Simulation summary

Formula; Space group; Method; Average volume per atom [Å³/atom]
Zr5TiC6; C2/m; r2SCAN; 13